Computed values

With r2SCAN+rVV10, we obtain for a short-circuited Rh(001)/BaTiO3(001)/Rh(001) capacitor with a tetragonal P4mm film (17 cation planes thick, ending in TiO2, fcc Rh strained to fit the film, abrupt single-domain model, planes counted from the interface that the polarization points away from) (remark: not checked against measurements) a layer-averaged cation Bader charge (cation layer 13) of 2.29 e, a layer-averaged cation Bader charge (cation layer 14) of 1.56 e, a layer-averaged cation Bader charge (cation layer 15) of 2.29 e, a layer-averaged cation Bader charge (cation layer 16) of 1.57 e and a layer-averaged cation Bader charge (cation layer 17) of 2.05 e.